Simulation summary

Calculations on the vacancy-vacancy pair (VO–VO) in hexagonal La$_{2}$O$_{3}$ (charge +1, spin 1/2, on the O site with 6 La at a mean 2.73 Å and the O site with 4 La at a mean 2.39 Å, about Cs symmetry, nucleus: La with 5 O at 2.32 to 2.77 Å, 4.09 Å from the atom with the most spin, mean of 2 alike) with PBEsol on HSE06 geometries yield a Voronoi spin population of the atom of 0.132 electrons.
With PBEsol on HSE06 geometries, we obtain for the vacancy-germanium pair (VN–GeSi) in beta-Si$_{3}$N$_{4}$ (charge -2, spin 1/2, on the N site with 3 Si at a mean 1.74 Å, about Cs symmetry, nucleus: Si with 4 N at 1.72 to 1.75 Å, 5.16 Å from the atom with the most spin, mean of 2 alike) a Voronoi spin population of the atom of 0.008 electrons.
Calculations on the vacancy-phosphorus pair (VSi–PGe) in zinc-blende SiGe (an ordered alloy, charge 0, spin 1/2, about Cs symmetry, nucleus: Si with 4 Ge at 2.40 Å, 6.08 Å from the atom with the most spin) with PBEsol on HSE06 geometries yield a Voronoi spin population of the atom of 0.016 electrons.
Calculations on the vacancy-silicon pair (VHf–SiHf) in monoclinic HfO$_{2}$ (charge -3, spin 1/2, about C1 symmetry, nucleus: Si with 4 O at 1.58 to 1.72 Å and 1 Hf at 2.84 Å, part of the defect, 3.41 Å from the atom with the most spin) with PBEsol on HSE06 geometries yield a Voronoi spin population of the atom of 0.000 electrons.